Computed values

amorphous In-Ga-Zn oxide (In:Ga:Zn = 2:3:1), O atom (bonded to 2 In and 1 Ga at 1.84 to 2.12 Å), defect-free, quenched sample 8 | LAK on r2SCAN geometries (remark: such values missed their lab check; a learned potential made the glass) | ¹⁷O QCC (C_Q): 4.53 MHz
octafluorocyclobutane adsorbed on bare Ta(110), coverage 0.81 per nm², intact | r2SCAN+rVV10 (remark: this method missed its lab check) | energy of adsorption, negative when adsorption is favorable: -0.36 eV
vacancy-compensated Al-doped Pca2₁ HfO2, Al on 12.5% of cation sites and vacancies on 3.12% of O sites, (001) film at 0% biaxial strain, one quasi-random Hf28Al4O62 cell, uniform polarization reversal with oxygen crossing the cation planes, through Pbcm | r2SCAN+rVV10 (remark: a more distorted form of the stress-free polar phase is lower) | anion switching displacement relative to the cations (mean): 0.906 Å | path-averaged Z* per anion: -2.03 e
near-interface Si vacancy, SiO2 on relaxed (001) Si0.5Ge0.5, 1.8 Å into the Si0.5Ge0.5 from interface 2, at a site bonded to 1 Ge + 1 O + 2 Si, Fermi level at the VBM of Si0.5Ge0.5, against Si | HISS (remark: one site in one model; the defect moves or rebonds away from this site; includes a wider rearrangement of the stack; not checked against measurements) | ΔHf (q = +1): 2.83 eV